First-principles data

According to DFT-PBE, Co₂NiSi₆ (space group P3̄m1) (+5.4% shear strain between [1-100] and [11-20]) has a mean NN distance of 2.294 Å, a minimum first-shell distance around Si of 2.283 Å and a longest Si bond length in the first coordination shell of 2.767 Å.

At the DFT-PBEsol level, Al2NP (space group R3m) (+2% uniaxial strain along [1-100], other dimensions held) shows a mean NN distance of 2.033 Å, a minimum first-shell distance around N of 1.905 Å and a longest N bond length in the first coordination shell of 2.099 Å.

At the DFT-PBEsol level, CsCl-type CuZr (+1% uniaxial strain along [110], other dimensions held) shows a mean NN distance of 2.793 Å, a minimum first-shell distance around Zr of 2.793 Å and a longest Zr bond length in the first coordination shell of 2.811 Å.

At the DFT-PBE level, a sheet of V2SbPSe6 shows a mean NN distance of 2.426 Å, a vertical distance between the top and bottom atoms of 3.493 Å, a unit-cell parameter a of 6.554 Å and a mean distance d_avg of the 6 nearest atoms from the V site of 2.590 Å.

At the DFT-PBE level, Ba₂CuTlO₅ (Tl-1201) (+3% biaxial strain in the (001) plane, other dimensions held) shows a mean NN distance of 2.271 Å, a minimum first-shell distance around Ba of 2.758 Å and a longest Ba bond length in the first coordination shell of 2.913 Å.

At the DFT-PBEsol level, a 2D form of SnMoS₂Se₂ shows a mean NN distance of 2.469 Å, a vertical distance between the top and bottom atoms of 3.131 Å, a unit-cell parameter a of 3.459 Å, a b-axis lattice constant of 6.588 Å and a mean distance d_avg of the 6 nearest atoms from the Mo site of 2.494 Å.

According to DFT-PBEsol, CuHfTiBi₃ (space group Pmm2) (+4.5% shear strain between [001] and [100]) has a mean NN distance of 2.869 Å, a minimum first-shell distance around Ti of 2.841 Å and a longest Ti bond length in the first coordination shell of 3.017 Å.

At the DFT-PBE level, Li2SrTa2O7 (space group I4/mmm) (+3% uniaxial strain along [001], other dimensions held) shows a mean NN distance of 2.064 Å, a minimum first-shell distance around O of 1.906 Å and a longest O bond length in the first coordination shell of 2.138 Å.

According to PBE+D3(BJ), Cu2WS2Se2 (space group Fmm2) (+1.6% uniaxial strain along [010], other dimensions held) has a mean NN distance of 2.299 Å, a minimum first-shell distance around Se of 2.374 Å and a longest Se bond length in the first coordination shell of 2.446 Å.

According to DFT-PBEsol, ScGa₃O₆ (space group Cm) (+3% biaxial strain in the (001) plane, other dimensions held) has a mean NN distance of 1.902 Å, a minimum first-shell distance around O of 1.848 Å and a longest O bond length in the first coordination shell of 2.200 Å.

According to DFT-PBE, BaWGe (space group P4/nmm) (on the lattice of BaMnGe) has a mean NN distance of 2.911 Å and a mean distance d_avg of the 4 nearest atoms from the W site of 2.684 Å.

According to DFT-PBEsol, NiO (space group R3̄m) (+2.4% biaxial strain in the (11-20) plane, other dimensions held) has a mean NN distance of 2.085 Å, a minimum first-shell distance around Ni of 2.085 Å and a longest Ni bond length in the first coordination shell of 2.109 Å.